Computed values

O diffusion along the Σ13 (510)[001] symmetric tilt grain boundary in bcc Mo; RPBE (remark: the same calculation in r2SCAN missed its lab check; the path in the bulk is nearly flat, and its top is unsure); change in diffusion activation energy from bulk to boundary (direction of lowest activation energy) 0.48 eV